We ran PBEsol on In2NAs (P3m1, #156) and found that its phonon-limited resistivity at 300 K is 59.5 μΩ cm.
When La2ZrN3 (P-3m1, #164) is calculated with r2SCAN, the phonon-limited resistivity at 300 K is 25.1 μΩ cm.
When TaTiC (P31m) is calculated with PBEsol, the phonon-limited resistivity at 300 K is 92.9 μΩ cm.
We ran PBEsol on Pt3Rh (P63/mmc) and found that its phonon-limited resistivity at 300 K is 23.0 μΩ cm.
We ran PBEsol on Hf2VPt (P4/mmm, #123) and found that its phonon-limited resistivity at 300 K is 26.8 μΩ cm.
When Ta3RhPt2 (P4/mmm, #123) is calculated with r2SCAN, the phonon-limited resistivity at 300 K is 17.0 μΩ cm.
We ran PBEsol on MoPd2 (R-3m) and found that its phonon-limited resistivity at 300 K is 16.9 μΩ cm.
We ran PBEsol on La2RhPd (Amm2, #38) and found that its phonon-limited resistivity at 300 K is 29.0 μΩ cm.
When V3WGa2C2 (P3m1, #156) is calculated with PBEsol, the phonon-limited resistivity at 300 K is 19.3 μΩ cm.
When La2CuAu (Amm2) is calculated with r2SCAN, the phonon-limited resistivity at 300 K is 37.5 μΩ cm.
When BaZnGa2Mg (I-4m2) (on the lattice of BaZnGa2Al) is calculated with PBEsol, the phonon-limited resistivity at 300 K is 19.0 μΩ cm.
When Ta4WV (P4/mmm, #123) is calculated with PBEsol, the phonon-limited resistivity at 300 K is 17.2 μΩ cm.
When La2LuNi2 (Cmmm, #65) is calculated with PBEsol, the phonon-limited resistivity at 300 K is 67.6 μΩ cm.
We ran PBEsol on Li3Te (Pm-3m) (on the lattice of Ag3Te) and found that its phonon-limited resistivity at 300 K is 19.0 μΩ cm.
When Lu2CS (P63/mmc, #194) (on the lattice of Sc2CS) is calculated with r2SCAN (remark: doubtful), the phonon-limited resistivity at 300 K is 46.4 μΩ cm.
When Pd (Fm-3m) (-0.8% biaxial strain in the (110) plane) is calculated with r2SCAN, the phonon-limited resistivity at 300 K is 9.3 μΩ cm. Measurements on unstrained Pd (Fm-3m) find a resistivity of 10.8 μΩ cm (293 K).
When Sc2As (P4/nmm, #129) is calculated with r2SCAN, the phonon-limited resistivity at 300 K is 42.9 μΩ cm.
When WTiSiGe3 (Amm2, #38) is calculated with r2SCAN, the phonon-limited resistivity at 300 K is 15.0 μΩ cm.
When HfTaNb (I4mm, #107) is calculated with r2SCAN, the phonon-limited resistivity at 300 K is 44.0 μΩ cm.
We ran PBEsol on Zr4InN2S (P-6m2, #187) and found that its phonon-limited resistivity at 300 K is 28.6 μΩ cm.
When YNi4Si (Cmmm, #65) (on the lattice of YNi4Al) is calculated with PBEsol, the phonon-limited resistivity at 300 K is 16.5 μΩ cm.
When TiNbAlC (P-3m1, #164) is calculated with r2SCAN, the phonon-limited resistivity at 300 K is 20.2 μΩ cm. In experiments on TiNbAlC (P63/mmc), the resistivity is 78 μΩ cm (300 K).
We ran r2SCAN on TiZr4 (I4/m) and found that its phonon-limited resistivity at 300 K is 66.8 μΩ cm.
We ran PBEsol on Ti2RuMoN2 (Imm2) and found that its phonon-limited resistivity at 300 K is 35.8 μΩ cm.
When WCuNi2 (I-4m2, #119) is calculated with PBEsol, the phonon-limited resistivity at 300 K is 41.2 μΩ cm.
We ran PBEsol on NbTiSi2 (Amm2, #38) and found that its phonon-limited resistivity at 300 K is 24.7 μΩ cm.
We ran PBEsol on W5Nb3 (Pm, #6) and found that its phonon-limited resistivity at 300 K is 47.6 μΩ cm.
We ran r2SCAN on SrPtAl3 (I4mm, #107) and found that its phonon-limited resistivity at 300 K is 14.2 μΩ cm.
We ran r2SCAN on V2Mo3 (R-3m, #166) and found that its phonon-limited resistivity at 300 K is 7.4 μΩ cm.
When Ti6GeSi2 (P-62m, #189) is calculated with PBEsol, the phonon-limited resistivity at 300 K is 38.7 μΩ cm.
We ran PBEsol on TaTi3Si4 (Pm, #6) and found that its phonon-limited resistivity at 300 K is 29.9 μΩ cm.
When BaMg2Ag4 (I4/mmm, #139) is calculated with r2SCAN, the phonon-limited resistivity at 300 K is 19.0 μΩ cm.